Computed values

[PBEsol] Cu2CdSiSe4 [I-42m]: bulk modulus = 70 GPa
[PBEsol] monoclinic CaSF [C2/m, No. 12]: bulk modulus = 52 GPa
[rVV10] C14H12Ag2F6N4S4 [P-1]: bulk modulus = 14 GPa
[SevenNet-l3i5 (machine-learned potential)] trigonal In2CN2O2 [P-3m1, No. 164]: bulk modulus = 108 GPa
[r²SCAN+D3(BJ)] SnSe2 [R-3m]: bulk modulus = 31 GPa
[SevenNet-0 (machine-learned potential)] orthorhombic Zn5MgSiO8 [Immm, No. 71]: bulk modulus = 143 GPa
[optB88-vdW] L12 Pt3Co: bulk modulus = 223 GPa
[PBEsol] CoMn2TiO6 [R3] (remark: doubtful: differences from other cells or methods may come from unequal k-meshes, smearings or other settings): bulk modulus = 129 GPa